{"compound": "splitting of surface-bound CH₃CH(CH₃)OH into surface-bound CH₃CH(CH₂)OH and H on the molybdenum (110) surface already carrying 2.3 ethylcyclopentadienyl ligands per square nanometer", "system": "1.75 nm² of surface per periodic cell", "method": "harmonic transition-state theory on RPBE//rev-vdW-DF2", "remark": "may be too fast, as any rise to the separated fragments isn't counted", "log10 of the reactive uptake coefficient at 300 °C, excluding site blocking by the layer": -22.4}
{"compound": "reaction HI* → H* + I* on Ir(111) precovered with 1.9 (Cp) per nm²", "system": "1.61 nm² of surface per periodic cell", "method": "harmonic transition-state theory on optB88-vdW//rev-vdW-DF2", "remark": "the same calculation in rev-vdW-DF2 missed its lab check on clean surfaces' barriers; the layer has a lower arrangement that the search missed; counts from the reactant's rearranged layer; the top may be too high, as its layer is in a higher form than the reactant's; any barrier to entering the layer is left out; the saddle is mainly another motion than the bond's breaking", "log10 of the reactive uptake coefficient at 300 °C, excluding site blocking by the layer": -0.2}
{"compound": "loss of one H atom from adsorbed CH₃CH₂OH to the Ru(0001) surface, leaving CH₂CH₂OH* and H*, at a chlorine precoverage of 5.9 atoms per nm²", "system": "1.02 nm² of surface per periodic cell", "method": "harmonic transition-state theory on rev-vdW-DF2", "remark": "this method missed its lab check on clean surfaces' barriers; the barrier may be too high, as the path starts above the reactants' lowest state; any barrier to entering the layer is left out", "log10 of the reactive uptake coefficient at 300 °C, excluding site blocking by the layer": -2.9}
{"compound": "reaction Rh(acac)(CO)2* → Rh(CH3C(O)CHC(CH2)O)(CO)2* + H* on Rh(211) precovered with 1.7 acac per nm²", "system": "1.78 nm² cell, acac: acetylacetonate", "method": "harmonic transition-state theory on optB88-vdW//rev-vdW-DF2", "remark": "the same calculation in rev-vdW-DF2 missed its lab check on clean surfaces' barriers; any barrier to entering the layer is left out; may be too fast, as any rise to the separated fragments isn't counted", "log10 of the reactive uptake coefficient at 300 °C, excluding site blocking by the layer": 0.0}